Simulation summary

Within ωB97M-V//ωB97X-D3(BJ), the gas-phase dissociative electron attachment e⁻ + RuCpCl → RuCl + Cp⁻ (remark: not checked against measurements; unsure, as CCSD(T) disagrees) is found to have a thermochemical threshold energy at 0 K of 2.45 eV. Within ωB97M-V//ωB97X-D3(BJ), the gas-phase ion-pair formation e⁻ + BH2(CF3) → BH(CF3)⁺ + H⁻ + e⁻ (remark: not checked against measurements) is found to have a thermochemical threshold energy at 0 K of 12.61 eV.